Calculated properties

HSE06 ΔSCF on r2SCAN geometries gives the nearest metal to an H on metal at interstitial H (charge -1) in a-InGaZnO$_{4}$ at a low density of 4.75 g/cm³ (remark: not checked against measurements; a learned potential made the glass; without the cell's charged background, about 0.2 eV higher per unit of positive charge; most sites include a lasting rearrangement of the glass; most sites probably have a lower form) a Zn 2p binding energy minus its mean value in the defect-free film (averaged over 7 Zn sites) of -0.24 eV, a Zn 2p BE shift vs. the defect-free film's Zn mean (lowest of 7 Zn sites) of -0.68 eV and a Zn 2p core-level binding energy shift relative to the Zn average in the defect-free film (maximum over 7 sites where the atom is Zn) of 0.69 eV.
r2SCAN ΔSCF predicts that a Zn atom (neighbours O at 1.91, 1.96 and 2.00 Å; H at 1.70 Å; nearest metal Zn at 2.84 Å; 1.7 Å from the defect) at an O vacancy holding two H (charge +2; as one H on metal and a hydroxyl; the missing O was bonded to 1 In and 3 Zn; nearest metals Zn at 1.9 Å, Zn at 2.2 Å, In at 2.3 Å, Zn at 2.8 Å and Zn at 3.1 Å) in amorphous In-Zn-O with In:Zn = 1:5 (remark: not checked against measurements; a learned potential made the glass; without the cell's charged background, about 0.2 eV higher per unit of positive charge) has a Zn 2p binding energy relative to the average for zinc in the defect-free film of 0.35 eV.
HSE06 ΔSCF on r2SCAN geometries predicts that a Zn atom (neighbours O at 1.99, 1.99, 2.07, 2.16 and 2.43 Å; nearest metal Ga at 2.75 Å) in amorphous multicomponent oxide with In, Ga and Zn cations in a mole ratio of 2:2:1 (defect-free, quenched sample 6) (remark: not checked against measurements; a learned potential made the glass) has a Zn 2p binding energy relative to the average for zinc in the defect-free film of 0.16 eV.
LAK ΔSCF on r2SCAN geometries gives a Zn atom (neighbours O at 1.98, 2.00, 2.11, 2.14 and 2.24 Å; nearest metal Ga at 2.85 Å; 2.56 Å from the defect) at interstitial H (charge +1; as a hydroxyl; nearest metals Ga at 2.4 Å, In at 2.5 Å, Zn at 2.6 Å, In at 2.6 Å and Zn at 3.0 Å) in amorphous multicomponent oxide with In, Ga and Zn cations in a mole ratio of 2:1:1 (remark: not checked against measurements; a learned potential made the glass; without the cell's charged background, about 0.2 eV higher per unit of positive charge) a Zn 2p binding energy relative to the average for zinc in the defect-free film of 0.20 eV.
HSE06 ΔSCF on r2SCAN geometries gives the nearest metal to an H on metal at interstitial H (charge -1) in amorphous Ga-Zn-O with Ga:Zn = 1:1 (remark: not checked against measurements; a learned potential made the glass; without the cell's charged background, about 0.2 eV higher per unit of positive charge; some sites include a lasting rearrangement of the glass; most sites probably have a lower form) a Zn 2p binding energy minus its mean value in the defect-free film (averaged over 6 Zn sites) of -0.06 eV, a Zn 2p BE shift vs. the defect-free film's Zn mean (lowest of 6 Zn sites) of -0.58 eV and a Zn 2p core-level binding energy shift relative to the Zn average in the defect-free film (maximum over 6 sites where the atom is Zn) of 0.38 eV.
LAK ΔSCF on r2SCAN geometries gives a Zn atom (with a share of the trapped electrons; neighbours O at 1.94 and 2.04 Å; nearest metal Zn at 2.33 Å; 2.61 Å from the defect) at interstitial H (charge -1; as a hydroxyl; nearest metals Zn at 2.4 Å, Zn at 2.5 Å, Zn at 2.6 Å, Zn at 2.8 Å and Ga at 2.8 Å) in amorphous Ga-Zn-O with Ga:Zn = 2:1 (remark: not checked against measurements; a learned potential made the glass; metals trap two of the electrons, and in HSE06 such forms are almost never as stable as charge +1; includes a lasting rearrangement of the glass; without the cell's charged background, about 0.2 eV higher per unit of positive charge) a Zn 2p binding energy relative to the average for zinc in the defect-free film of -0.32 eV.
LAK ΔSCF on r2SCAN geometries gives a Zn atom (neighbours O at 1.92, 1.97, 2.03 and 2.44 Å; nearest metal Zn at 2.84 Å; 3.95 Å from the defect) at an O vacancy (charge +2; the missing O was bonded to 3 In and 1 Ga; nearest metals Ga at 1.6 Å, In at 2.1 Å, In at 2.5 Å, In at 2.8 Å and In at 3.3 Å) in amorphous In-Ga-Zn oxide (In:Ga:Zn = 4:1:1) (remark: not checked against measurements; a learned potential made the glass; without the cell's charged background, about 0.2 eV higher per unit of positive charge) a Zn 2p binding energy relative to the average for zinc in the defect-free film of 0.32 eV.
LAK ΔSCF on r2SCAN geometries gives a Zn atom (neighbours O at 1.81, 1.86 and 1.98 Å; nearest metal Zn at 2.86 Å; 2.28 Å from the defect) at an O vacancy (charge +2; the missing O was bonded to 1 In and 3 Zn; nearest metals Zn at 2.0 Å, Zn at 2.0 Å, Zn at 2.3 Å, In at 2.7 Å and In at 3.3 Å) in amorphous In-Zn-O with In:Zn = 2:1 (remark: not checked against measurements; a learned potential made the glass; without the cell's charged background, about 0.2 eV higher per unit of positive charge) a Zn 2p binding energy relative to the average for zinc in the defect-free film of 0.72 eV.
LAK ΔSCF on r2SCAN geometries predicts that a Zn atom (neighbours O at 1.89, 1.90, 1.98 and 2.37 Å; nearest metal Zn at 2.81 Å; 2.37 Å from the defect) at interstitial H (charge +1; as a hydroxyl; nearest metals Zn at 2.4 Å, Zn at 2.6 Å, In at 2.6 Å, In at 2.8 Å and In at 3.0 Å) in amorphous In-Zn-O with In:Zn = 1:1 (remark: not checked against measurements; a learned potential made the glass; without the cell's charged background, about 0.2 eV higher per unit of positive charge) has a Zn 2p binding energy relative to the average for zinc in the defect-free film of 0.54 eV.
HSE06 ΔSCF predicts that a Zn atom (bonded to 3 O at 1.86 to 1.94 Å; 3.4 Å from the defect's centre; 1.8 Å into the amorphous InGaZn4O7 from the interface) at an O vacancy with 2 N in place of 2 O beside it (charge +2; 1.2 Å into the amorphous Al2O3 from the interface) in a stack of a-Al$_{2}$O$_{3}$/a-InGaZn$_{4}$O$_{7}$ stack (remark: atoms' shifts narrowly missed their lab check; one small model of the interface; includes a wider rearrangement of the stack) has an E$_{B}$ − ⟨E$_{B}$⟩ for Zn 2p (average taken inside the amorphous InGaZn$_{4}$O$_{7}$ without the defect) of 0.77 eV.
HSE06 ΔSCF on r2SCAN geometries gives a Zn atom (neighbours O at 1.94, 1.96, 2.03, 2.18 and 2.48 Å; nearest metal In at 3.03 Å) in amorphous In-Ga-Zn oxide (In:Ga:Zn = 3:1:2) (defect-free, quenched sample 4) (remark: not checked against measurements; a learned potential made the glass) a Zn 2p binding energy relative to the average for zinc in the defect-free film of -0.14 eV.
LAK ΔSCF on r2SCAN geometries gives a Zn atom (neighbours O at 1.92, 1.99 and 2.02 Å; H at 1.64 Å; nearest metal Zn at 2.90 Å; 1.64 Å from the defect) at interstitial H (charge -1; as H on metal; nearest metals Zn at 1.6 Å, Zn at 1.7 Å, Zn at 2.9 Å, Ga at 3.0 Å and Zn at 3.2 Å) in amorphous Ga-Zn-O with Ga:Zn = 1:2 (remark: not checked against measurements; a learned potential made the glass; usually not the lowest form at this charge; without the cell's charged background, about 0.2 eV higher per unit of positive charge) a Zn 2p binding energy relative to the average for zinc in the defect-free film of 0.27 eV.